DFT results

We ran HSE06 on AlB2-type zirconium diboride (uniaxial strain ∥ [1-100]: -2.4%) and found that its density of states within about 0.2 eV of the Fermi energy is 0.080 states/eV per atom, its E_strain is 11.28 meV/atom and its uniaxial stress σ (positive in tension) is -14.99 GPa.
We ran WC on Ir3Pd3Ge2Si (space group Amm2) and found that its density of states within about 0.2 eV of the Fermi energy is 0.458 states/eV per atom.